First-principles data

cubic Ba1 S3 Ta1 in Pm-3m
functional: DFT-r2SCAN
ΔEf: -1.69 eV/atom

orthorhombic Ag2 As1 O4 in Fddd
functional: DFT-r2SCAN
EFG Vzz (O): 11.2 ×10²¹ V/m²
EFG asymmetry (O): 0.73
magnitude of CQ(O): 6.94 MHz
max. NQR freq. (O): 1.92 MHz